Simulation summary

Within DFT (r2SCAN), a neutral Cu vacancy defect (Vac_Cu) (site 2 of 3) in η2-AlCu (cell size N_atoms = 30) is found to have a mean radial shift ⟨Δr⟩ of the defect's first neighbours (negative if inward) of -0.041 Å and a max. displacement of host atoms of 0.238 Å.
Within r2SCAN+D3(BJ)-ATM, the Mg-Pt-Al compound MgPt5Al2 (space group I4/mmm) (remark: doubtful: it includes the strain energy of another functional's geometry) is found to have an E_form of -0.93 eV per atom.
Substitutional Re on the Mn site (Re_Mn) in Cu4MnTe4 (copper manganese telluride) (space group I-42m) (substituted fraction x = 1/4) was studied in DFT (r2SCAN), where its lattice constant a equals 5.930 Å, its unit cell dimension c equals 12.00 Å, its doped-site bond distance d_avg, averaged over the 10 nearest neighbours equals 2.785 Å and its relative change in volume per atom equals 0.200 %.
Sr4Pb4S4TeSe3 (space group R3m) was studied in hybrid DFT (HSE06), where its V/N equals 29.5 A^3/atom.
Within hybrid DFT (HSE06), a (001) slab of Sc2TaNbGe2 (scandium tantalum niobium germanide) (space group P-4m2) (22.1 Å slab) is found to have an E_vac − EF of 2.53 eV.
Within optB88-vdW, substitutional Lu on the La site (Lu_La) (site 2 of 2) in La3Pt2Ge4 (lanthanum platinum germanide) (space group C2/m) (Lu doping level: 11.1%) is found to have a D(E) averaged from about 0.4 eV below to about 0.4 eV above EF of 0.517 states/eV per atom.
Substitutional As on the Se site (As_Se) (site 3 of 5) in Hf2Sn2S3Se5 (space group P3m1) (substituted fraction x = 1/15) was studied in r2SCAN+D3(BJ), where its substitution energy E_sub equals 2.35 eV.
Within TM, a slab cut parallel to the (001) plane of PtN2 (platinum nitride) (thickness ≈ 12 Å, As substituted for the outermost N) is found to have a VBM depth below vacuum of 4.52 eV.
Substitutional I on the Te site (I_Te) (4-fold site) in Hf3PTe3 (space group P21/m) (substituted fraction x = 1/12) was studied in HSE12s, where its D(E) averaged from about 0.4 eV below to about 0.4 eV above EF equals 0.297 states/eV per atom.
A (10-11) slab of In-Au-Sn compound InAu3Sn3 (space group R-3) (13.1 Å slab) was studied in DFT (r2SCAN), where its E_vac − EF equals 4.42 eV.
Within hybrid DFT (HSE06), a (0001) slab of Mn-Fe compound MnFe3 (space group P63/mmc) (9.7 Å slab) is found to have a magnetization M of 3.29 Bohr magnetons per atom.
A nanosheet of NiSe (nickel selenide) (space group R-3m) (layer number N = 1) was studied in DFT (r2SCAN), where its D(E) averaged from about 0.2 eV below to about 0.2 eV above EF equals 0.765 states/eV per atom.
Within BEEF-vdW, substitutional Au on the Pb site (Au_Pb) in PbZrO3 (lead zirconium oxide) (space group Imma) (substituted fraction x = 1/8) (remark: doubtful: it includes the strain energy of another functional's geometry) is found to have a substitution energy E_sub of 4.23 eV.
Mn2CuAs2O8 (space group P-1) was studied in PET-OMat-S (machine-learned potential), where its V/N equals 13.5 A^3/atom.
Within hybrid DFT (HSE06), the (110) surface of SrCu3Ge2 (space group C2/m) (3.9 Å film) is found to have a computed bandgap energy of 0.00 eV.
Within DFT (r2SCAN), a (0001) slab of Au-Al compound AuAl (space group P63/mcm) (9.5 Å slab) is found to have a D(E) averaged from about 0.2 eV below to about 0.2 eV above EF of 0.281 states/eV per atom.
Within OFR2, substitutional As on the S site (As_S) (site 2 of 2) in Pt3S2Se2Te2 (space group P3m1) (substituted fraction x = 1/8) (remark: doubtful: it includes the strain energy of another functional's geometry) is found to have a substitution energy E_sub of -0.09 eV.
Within DFT (LDA), MnCo2Ge (manganese cobalt germanide) (space group Fm-3m) is found to have a D(E) averaged from about 0.4 eV below to about 0.4 eV above EF of 0.498 states/eV per atom, a spin polarisation of the electronic states near the Fermi level of 37.56 % and a highest spin moment of any atom of 2.873 μB. In experiments on it, the ordered moment is 3.6 μB (L21, for Mn).
Within DFT (PBEsol), O substituting for N (site 1 of 2) in Ba2CN2BrI (space group Cm) (1 in 8) (remark: doubtful: the moment doesn't fit the electron count, so bands are partly filled on this k-mesh) is found to have a total magnetization of the cell of 0.780 μB and a highest spin moment of any atom of 0.043 μB.
the wolframite-type FeMoO4(110) surface (10.7 Å slab) was studied in DFT (PBEsol), where its D(E) averaged from about 0.2 eV below to about 0.2 eV above EF equals 0.473 states/eV per atom, its spin polarisation of the electronic states near the Fermi level equals -91.54 % and its highest spin moment of any atom equals 3.337 μB.
WSiO4 (space group I41md) was studied in DFT (r2SCAN), where its volumetric mass density equals 8.078 g/cm³, its average nearest-neighbor distance ⟨dNN⟩ equals 1.789 Å, its lattice constant a equals 6.120 Å, its unit cell dimension c equals 6.057 Å, its mean Si–neighbor distance (6 nearest neighbors) equals 1.805 Å and its mean W–neighbor distance (6 nearest neighbors) equals 2.025 Å.
Within r2SCAN+rVV10, CoIrCu4In6 (space group C2/m) is found to have an E_form of 0.06 eV per atom.
Substitutional Pb on the Y site (Pb_Y) in YScCS (space group R3m) (substituted fraction x = 1/13) was studied in hybrid DFT (HSE06), where its computed largest energy gap near the Fermi level equals 0.262 eV and its computed gap between the highest occupied and lowest unoccupied levels equals 0.000 eV.
A (11-20) slab of MgCuAs (magnesium copper arsenide) (space group P63mc) (4.1 Å slab) was studied in DFT (PBEsol), where its specific surface energy equals 0.98 J/m^2.